1. reaction Al(hfac)Cl2* → Al(hfac)Cl* + Cl* on Al/Cu-terminated θ-CuAl2(101), hfac: hexafluoroacetylacetonate: rev-vdW-DF2 (remark: this method puts whole depositions too far uphill; the surface itself rearranges) reaction energy (each species adsorbed separately) -0.51 eV